Computed values

Sc3CoAl3Ge2 in #189 by GGA-PBEsol → lowest optical phonon frequency at Γ (imaginary shown as negative) 168.1 1/cm
Hf2TiTe6 in #164, under biaxial strain of -1% in the (0001) plane by r2SCAN+D3(BJ) → lowest optical phonon frequency at Γ (imaginary shown as negative) 18.64 1/cm
ordered In1.5Ga0.5AsBi in #25 by GGA-PBEsol (remark: metallic, and in good metals electrons carry most of the heat; the lattice part leaves out scattering by electrons, so may be too high) → lowest optical phonon frequency at Γ (imaginary shown as negative) 27.28 1/cm, Tr(κL)/3 at 300 K 3.438 W/m·K, average κL at 300 K (isotopically pure) 3.441 W/m·K
CsRbSF6 in P3m1 by GGA-PBEsol → lowest optical phonon frequency at Γ (imaginary shown as negative) 36.68 1/cm